DFT results

ωB97M-V//ωB97X-D3(BJ) run on gas-phase dissociation RhCp(CNMe)⁻ → RhCp + CNMe⁻ (as loosely held pieces), CNMe: methyl isocyanide (remark: not checked against measurements) finished: energy change on dissociation at 0 K = 2.98 eV
ωB97M-V//ωB97X-D3(BJ) run on gas-phase dissociation ZnCl(iPr-amd)⁺ → ZnCl + iPr-amd⁺ (rearranged), iPr-amd: N,N'-diisopropylacetamidinato (remark: not checked against measurements) finished: energy change on dissociation at 0 K = 1.71 eV
ωB97M-V//ωB97X-D3(BJ) run on dissociation of RhHCl⁻ into RhCl and H⁻ in the gas phase (remark: not checked against measurements) finished: energy change on dissociation at 0 K = 3.91 eV
ωB97M-V//ωB97X-D3(BJ) run on dissociation of GeCl(NH2)2⁻ into Ge(NH2)2 and Cl⁻ in the gas phase (remark: not checked against measurements) finished: energy change on dissociation at 0 K = 0.88 eV
ωB97M-V//ωB97X-D3(BJ) run on removal of one neutral chlorine atom from SCl2⁺ in vacuum to leave SCl⁺ (remark: not checked against measurements) finished: energy change on dissociation at 0 K = 2.78 eV
ωB97M-V//ωB97X-D3(BJ) run on NH2 elimination from gaseous RuCl(NH2)⁺ yielding RuCl⁺ (remark: not checked against measurements) finished: energy change on dissociation at 0 K = 2.69 eV
ωB97M-V//ωB97X-D3(BJ) run on the gas-phase dissociation Mo(EtCp)(CO)(NO)⁺ → Mo(EtCp)(CO)⁺ + NO (remark: not checked against measurements; far from the other functionals; the double hybrid and the other functionals disagree) finished: energy change on dissociation at 0 K = 2.54 eV
ωB97M-V//ωB97X-D3(BJ) run on gas-phase dissociation WMe⁻ → W⁻ + CH3 (remark: not checked against measurements) finished: energy change on dissociation at 0 K = 2.56 eV
ωB97M-V//ωB97X-D3(BJ) run on gas-phase dissociation Ru(CO)3(thf)⁻ → Ru(CO)3⁻ + THF, thf: tetrahydrofuran (remark: not checked against measurements) finished: energy change on dissociation at 0 K = 0.28 eV
ωB97M-V//ωB97X-D3(BJ) run on gas-phase dissociation ZrCpH⁻ → ZrCp⁻ + H (remark: not checked against measurements; a ground state's spin is unsure; spin-contaminated) finished: energy change on dissociation at 0 K = 3.06 eV
ωB97M-V//ωB97X-D3(BJ) run on CO elimination from gaseous Rh(C2H4)(CO)⁺ yielding Rh(C2H4)⁺ (remark: not checked against measurements; a ground state's spin is unsure) finished: energy change on dissociation at 0 K = 1.31 eV
ωB97M-V//ωB97X-D3(BJ) run on gas-phase dissociation FeCpH(CO)⁺ (rearranged) → FeCpH + CO⁺ (remark: not checked against measurements) finished: energy change on dissociation at 0 K = 8.01 eV
ωB97M-V//ωB97X-D3(BJ) run on gas-phase dissociation ScCp⁺ → Sc + Cp⁺ (remark: not checked against measurements) finished: energy change on dissociation at 0 K = 6.41 eV
ωB97M-V//ωB97X-D3(BJ) run on the gas-phase dissociation BCl3(thf)⁻ (rearranged) → BCl3⁻ + THF, thf: tetrahydrofuran (remark: not checked against measurements) finished: energy change on dissociation at 0 K = 1.91 eV
ωB97M-V//ωB97X-D3(BJ) run on the gas-phase dissociation Sn(O)Me⁻ → SnMe⁻ + O (remark: not checked against measurements) finished: energy change on dissociation at 0 K = 5.01 eV
ωB97M-V//ωB97X-D3(BJ) run on the gas-phase dissociation TeH(NHMe)⁺ → Te(NHMe) + H⁺ (remark: not checked against measurements) finished: energy change on dissociation at 0 K = 8.19 eV
ωB97M-V//ωB97X-D3(BJ) run on gas-phase dissociation SnMe(CF3)⁻ → Sn(CF3)⁻ + CH3 (remark: not checked against measurements) finished: energy change on dissociation at 0 K = 2.26 eV
ωB97M-V//ωB97X-D3(BJ) run on the gas-phase dissociation SiMe(OH)⁺ → SiMe⁺ + OH (remark: not checked against measurements) finished: energy change on dissociation at 0 K = 3.92 eV
ωB97M-V//ωB97X-D3(BJ) run on bond cleavage in isolated IrCl2(OH)⁻ giving IrCl2⁻ + OH (remark: not checked against measurements) finished: energy change on dissociation at 0 K = 2.49 eV
ωB97M-V//ωB97X-D3(BJ) run on SiCl3(OH)⁺ → OH⁺ + SiCl3 (gas phase) (remark: not checked against measurements) finished: energy change on dissociation at 0 K = 7.35 eV
ωB97M-V//ωB97X-D3(BJ) run on the gas-phase dissociation SiMe3Cl⁺ → SiMe3 + Cl⁺ (remark: not checked against measurements) finished: energy change on dissociation at 0 K = 8.37 eV
ωB97M-V//ωB97X-D3(BJ) run on breakup of the free negative ion SiHFI⁻ into SiFI⁻ and H fragments (remark: not checked against measurements) finished: energy change on dissociation at 0 K = 3.20 eV
ωB97M-V//ωB97X-D3(BJ) run on the gas-phase dissociation GaMe(NMe2)⁺ → Ga(NMe2)⁺ + CH3 (remark: not checked against measurements) finished: energy change on dissociation at 0 K = 2.36 eV
ωB97M-V//ωB97X-D3(BJ) run on reaction BH2(AsH3)⁺(g) → BH(AsH3)(g) + H⁺(g) (remark: not checked against measurements; a ground state's spin is unsure; a species has a lower, rearranged form) finished: energy change on dissociation at 0 K = 11.34 eV